Calculated properties

- Eu-doped monoclinic ZrO2 (P21/c) with Eu on 12.5% of cation sites and charge-compensating vacancies on 3.12% of O sites, no applied stress, one SQS realization with cell contents Zr28Eu4O62: HSE06 on r2SCAN+rVV10 geometries (remark: not checked against measurements; a more distorted form of the stress-free polar phase is lower) energy relative to the polar Pca21 phase -46.7 meV per formula unit
- antipolar orthorhombic HfO2 (Pbca) with 3.12% C substitution on the anion sublattice and 3.12% compensating vacancies on the O sublattice, σ = 0, Hf32C2O60 supercell: r2SCAN+rVV10 (remark: not checked against measurements) energy relative to the polar Pca21 phase -41.9 meV per formula unit
- Pbca-type antipolar ZrO2 with a cation-site Al fraction of 6.25% and a compensating O-site vacancy fraction of 1.56%, dopants filled successively into adjacent cation planes normal to the polar-phase b axis, σ = 0, Zr30Al2O63 supercell: r2SCAN+rVV10 (remark: not checked against measurements) energy relative to the polar Pca21 phase 2.1 meV per formula unit
- P21/c monoclinic phase of HfO2 with Sr dopants on 3.12% of cation sites and W co-dopants on 3.12%, no applied stress, one SQS realization with cell contents Hf30SrWO64: HSE06 on r2SCAN+rVV10 geometries (remark: not checked against measurements) energy relative to the polar Pca21 phase -57.1 meV per formula unit
- magnesium-doped o-Hf0.75Zr0.25O2 (Pbcn), dopant content 6.25% of cation sites, compensating oxygen-vacancy content 3.12% of oxygen sites, no applied stress, one SQS realization with cell contents Hf23Zr7Mg2O62: r2SCAN (remark: not checked against measurements) energy relative to the polar Pca21 phase 60.1 meV per formula unit
- monoclinic (P21/c) Hf0.5Zr0.5O2 with Y on 6.25% of the cation sites and P on 6.25% of the cation sites, stress-free, one quasi-random Hf14Zr14Y2P2O64 cell: HSE06 on r2SCAN+rVV10 geometries (remark: not checked against measurements) energy relative to the polar Pca21 phase -68.4 meV per formula unit
- Tm-doped, O-deficient tetragonal ZrO2 (P42/nmc) with Tm on 6.25% of cation sites and compensating vacancies on 1.56% of O sites, no applied stress, one SQS realization with cell contents Zr30Tm2O63: PBEsol (remark: the same calculation in r2SCAN+rVV10 missed its lab check) energy relative to the polar Pca21 phase -1.0 meV per formula unit
- P42/nmc tetragonal HfO2 containing 6.25% yttrium and 6.25% vanadium on the metal sites, no applied stress, one SQS realization with cell contents Hf28Y2V2O64: PBEsol (remark: the same calculation in r2SCAN+rVV10 missed its lab check; the tetragonal cell is distorted, and is tetragonal only on average) energy relative to the polar Pca21 phase -7.8 meV per formula unit
- tetragonal (P42/nmc) HfO2 with Al on 3.12% of the cation sites and V on 3.12% of the cation sites, stress-free, one quasi-random Hf30AlVO64 cell: r2SCAN+rVV10 (remark: this method missed its lab check; the tetragonal cell is distorted, and is tetragonal only on average) energy relative to the polar Pca21 phase 26.8 meV per formula unit